Simulation summary

We ran OFR2 on MgSc3Ru2 in P4/mmm and found that its density of states within about 0.4 eV of the Fermi level is 0.579 states/eV per atom.

We ran WC on MoTaN in P4/nmm, no. 129 and found that its density of states within about 0.4 eV of the Fermi level is 0.288 states/eV per atom.

We ran r2SCAN+SOC on Hf substituting for Ti (site 1 of 2) in MoNbTi6C4 in R3m, no. 160 (sublattice concentration 1/12) and found that its density of states within about 0.4 eV of the Fermi level is 0.680 states/eV per atom.

When Sn substituting for In in In4HfMg3 in C2/m, no. 12 (sublattice concentration 1/16) is calculated with PBEsol, the density of states within about 0.4 eV of the Fermi level is 0.479 states/eV per atom.

We ran HSE06 on Al substituting for B in Ag2BaBSe4 in I-42m, no. 121 (sublattice concentration 1/4) and found that its density of states within about 0.4 eV of the Fermi level is 0.292 states/eV per atom.

We ran mBEEF on Hf substituting for Nb in ordered Ta0.5Nb0.5Mo3 in P4/mmm, no. 123 (sublattice concentration 1/4) and found that its density of states within about 0.4 eV of the Fermi level is 0.544 states/eV per atom.

When Zn substituting for Pd (next to 6 Ag, 2 In and 3 Ni) in In2AgNiPd in P3m1, no. 156 (sublattice concentration 1/6) is calculated with WC, the density of states within about 0.4 eV of the Fermi level is 0.494 states/eV per atom.

When a neutral As-on-Ge antisite in Y6Ge2As3Se in P-1 (36-atom cell) is calculated with r2SCAN, the density of states within about 0.4 eV of the Fermi level is 0.287 states/eV per atom.

We ran AM05+U on BiInNi2O6 in R3 (remark: doubtful: the cells may be in different spin or electronic states, so their differences needn't come from the stated change) and found that its density of states within about 0.4 eV of the Fermi level is 0.395 states/eV per atom.

When Al substituting for Zn in ZnLa3O6 in Cmc21, no. 36 (sublattice concentration 1/4) is calculated with HSE06, the density of states within about 0.4 eV of the Fermi level is 0.438 states/eV per atom.

When a neutral Ti-site vacancy (site 2 of 2) in Nb2WTi2C5 in R3m, no. 160 (40-atom simulation cell) is calculated with HSE06, the density of states within about 0.4 eV of the Fermi level is 0.223 states/eV per atom.

When Pd2GdGe2 in Fmmm, no. 69 is calculated with HISS, the density of states within about 0.4 eV of the Fermi level is 0.357 states/eV per atom, the spin polarisation near the Fermi level is -6.52 % and the largest spin moment on one atom is 7.132 μB.

We ran vdW-DF-cx on In2MnZr6 in P-62m, no. 189 and found that its density of states within about 0.4 eV of the Fermi level is 1.053 states/eV per atom.

We ran HSE06 on a neutral O vacancy in MgSc3O in Pm-3m (40-atom cell) and found that its density of states within about 0.4 eV of the Fermi level is 0.534 states/eV per atom.

When ZnPdLa2As2O2 in P-4m2, no. 115 is calculated with r2SCAN+rVV10+SOC, the density of states within about 0.4 eV of the Fermi level is 0.376 states/eV per atom.

We ran r2SCAN on Ga substituting for Al in Ni5Al in Cmmm (1 in 6) and found that its density of states within about 0.4 eV of the Fermi level is 0.863 states/eV per atom, its spin polarisation near the Fermi level is -53.08 %, its net spin moment of the cell is 12.86 μB and its largest spin moment on one atom is 0.503 μB.

We ran optB88-vdW on In6IrSe2S in P1, no. 1 and found that its density of states within about 0.4 eV of the Fermi level is 0.235 states/eV per atom.

We ran r2SCAN on a neutral Cu-site vacancy (site 3 of 3) in ZnCu3 in C2/m, no. 12 (32-atom simulation cell) and found that its density of states within about 0.4 eV of the Fermi level is 0.266 states/eV per atom.

When P substituting for C (site 1 of 3) in Ta4Nb2C3 in P3m1 (1 in 12) is calculated with r2SCAN, the density of states within about 0.4 eV of the Fermi level is 0.333 states/eV per atom.

We ran PBEsol on Mn2YB2 in I4/mmm, no. 139 and found that its density of states within about 0.4 eV of the Fermi level is 0.739 states/eV per atom, its spin polarisation near the Fermi level is 27.91 % and its largest spin moment on one atom is 0.834 μB.

When Zn4Ag4TaSc7 in C2/m, no. 12 (far configuration) is calculated with r2SCAN, the density of states within about 0.4 eV of the Fermi level is 0.801 states/eV per atom and the interaction energy of the pair (negative for attraction) is -0.021 eV.

We ran PBEsol on Mg4HfZr3Rh4Ga4 in P-43m and found that its density of states within about 0.4 eV of the Fermi level is 0.436 states/eV per atom and its energy of mixing from MgHfRhGa and MgZrRhGa in the F-43m structure is -0.447 meV/atom.

When Mo substituting for Ta in TaVN in P3m1 (1 in 9) is calculated with rev-vdW-DF2, the density of states within about 0.4 eV of the Fermi level is 0.558 states/eV per atom.

We ran BEEF-vdW on N substituting for S in titanium monosulphide in P63/mmc, no. 194 (sublattice concentration 1/18) and found that its density of states within about 0.4 eV of the Fermi level is 0.665 states/eV per atom.

We ran HISS on Ge substituting for Si (3-fold site) in PtLaSi2 in C2/c, no. 15 (sublattice concentration 1/16) and found that its density of states within about 0.4 eV of the Fermi level is 0.286 states/eV per atom.

We ran LDA on CoHf3 in Cmcm, no. 63 and found that its density of states within about 0.4 eV of the Fermi level is 1.191 states/eV per atom.

We ran r2SCAN on a neutral Cu-site vacancy in CuIrBa2 in R3m, no. 160 (28-atom simulation cell) and found that its density of states within about 0.4 eV of the Fermi level is 0.642 states/eV per atom.

We ran r2SCAN on Ca substituting for Pd in delafossite PdCoO2 in R-3m (1 in 7) and found that its density of states within about 0.4 eV of the Fermi level is 0.188 states/eV per atom.

We ran r2SCAN+rVV10 on neutral antisite Cu on the Ni sublattice (site 2 of 2) in Al3CuNi2 in P21/m, no. 11 (24-atom simulation cell) and found that its density of states within about 0.4 eV of the Fermi level is 0.260 states/eV per atom.

When Au substituting for W in WAlO4 in Cmmm (1 in 4) is calculated with LDA, the density of states within about 0.4 eV of the Fermi level is 0.238 states/eV per atom.

When Zr substituting for Pt in Al3Pt2 in P-3m1, no. 164 (sublattice concentration 1/18) is calculated with HISS, the density of states within about 0.4 eV of the Fermi level is 0.187 states/eV per atom.

When S substituting for P in Pd3Ba8P in R-3m, no. 166 (sublattice concentration 1/4) is calculated with HSE06, the density of states within about 0.4 eV of the Fermi level is 0.640 states/eV per atom.